DFT results

With r²SCAN+rVV10, we obtain for monoclinic yttrium tritelluride (YTe3) (P21/m) a plasma frequency along a of 1.66 eV, a plasma frequency along b of 4.13 eV, a plasma frequency along c of 1.09 eV and a highest plasma frequency of any direction of 4.13 eV.
Calculations on tetragonal GeTe4Y (P4/nmm) with r2SCAN meta-GGA yield a plasma frequency along a of 5.84 eV, a plasma frequency along b of 5.84 eV, a plasma frequency along c of 0.38 eV and a difference between the highest and the lowest plasma frequency in r2SCAN of 5.46 eV.
With r2SCAN meta-GGA, we obtain for hexagonal HfN4Ta3 (P-6m2) a plasma frequency along a of 3.98 eV, a plasma frequency along b of 3.98 eV and a plasma frequency along c of 2.72 eV.
Calculations on hexagonal F3Sn (P6/mmm) with r²SCAN+rVV10 yield a plasma frequency along a of 2.55 eV, a plasma frequency along b of 2.55 eV, a plasma frequency along c of 3.24 eV and a highest plasma frequency of any direction of 3.24 eV.
With r²SCAN+rVV10, we obtain for monoclinic Ge4S5 (C2/m) a plasma frequency along a of 2.62 eV, a plasma frequency along b of 3.48 eV, a plasma frequency along c of 3.06 eV and a highest plasma frequency of any direction of 3.49 eV.
Calculations on rhombohedral Bi2SbTe (R-3m) with r²SCAN+rVV10 yield a plasma frequency along a of 8.33 eV, a plasma frequency along b of 8.33 eV, a plasma frequency along c of 8.78 eV and a highest plasma frequency of any direction of 8.78 eV.
Calculations on tetragonal BeHfSi (I41md) with r²SCAN+rVV10 yield a plasma frequency along a of 2.18 eV, a plasma frequency along b of 2.18 eV, a plasma frequency along c of 2.19 eV and a highest plasma frequency of any direction of 2.19 eV.
Calculations on Zn2GaAl (R-3m) with r²SCAN+rVV10 yield a plasma frequency along a of 9.43 eV, a plasma frequency along b of 9.43 eV, a plasma frequency along c of 9.90 eV and a highest plasma frequency of any direction of 9.90 eV.